Computed values

Al2Co3W (No. 123) was studied in EAM (force field) (remark: doubtful: it relaxed to a cell whose proportions differ from the given one's by over 8%), where its Hill shear modulus equals 39.24 GPa, its isotropic Young's modulus in the Voigt–Reuss–Hill (VRH) scheme equals 106.3 GPa, its elastic constant C11 equals 199.1 GPa, its elastic constant C12 equals 80.14 GPa, its elastic constant C13 equals 116.3 GPa and its elastic constant C33 equals 116.6 GPa.
a (010)-oriented CdAuKS2 surface (No. 13) (21.4 Å film) was studied in HISS (remark: doubtful: it includes the strain energy of another functional's geometry), where its γ_surf equals 0.5 J m⁻².
a (010)-oriented Al2Ga2NP3 surface (No. 8) (9.1 Å film) was studied in DFT-r2SCAN (remark: doubtful: the cell isn't fully relaxed), where its ionization potential (IP) equals 5.6 eV.
Within PET-OMat-S (machine-learned potential), a neutral In vacancy (site 1 of 2) in In2TlCsI4 (No. 10) (32-atom cell, from the pure elements) is found to have an E_form of 0.4 eV.
a (010)-oriented SnCoHf2 surface (No. 11) (3.6 Å film) was studied in DFT-HSE06, where its E_vac − EF equals 3.7 eV.
AlHgCdAgTe4 (No. 82) was studied in DFT-PBEsol, where its reciprocal of the direction-averaged inverse hole effective mass equals 0.195 m_e, its Hill shear modulus equals 15.64 GPa, its isotropic Young's modulus in the Voigt–Reuss–Hill (VRH) scheme equals 42.10 GPa, its maximum zone-centre phonon frequency ω_max of the modelled cell equals 295.3 cm⁻¹, its ΔH_mix relative to AgHg2AlTe4 (I-42m) and AgCd2AlTe4 (I-42m) equals 0.865 meV per atom and its ν_VRH equals 0.346.
Pb substituting for Al in Cu9GaAl2 (P4/mmm) (1 in 8) was studied in optPBE-vdW, where its density of states within about 0.4 eV of the Fermi energy equals 0.286 states/eV per atom.
Sn2Te3 (No. 166) was studied in rVV10, where its density of states within about 0.2 eV of the Fermi energy equals 0.608 states/eV per atom.
Within HISS, a neutral Ge vacancy (site 1 of 2) in Y2Ge (P31m) (27-atom cell) is found to have a density of states within about 0.4 eV of the Fermi energy of 0.867 states/eV per atom.
a (100)-oriented Bi2MgBa2 surface (No. 36) (7.5 Å film) was studied in MS-PBEl, where its electron affinity χ equals 3.0 eV.
Within DFT (LDA), a S-on-As substitution (site 4 of 4) in Al2Ga3PAs4 (No. 1) (1 in 12) (remark: doubtful: it includes the strain energy of another functional's geometry) is found to have a ΔE_sub of 0.2 eV.
Within HSEsol, CaPt3Al2 (P6/mmm) (remark: doubtful) is found to have a density of states within about 0.4 eV of the Fermi energy of 0.203 states/eV per atom.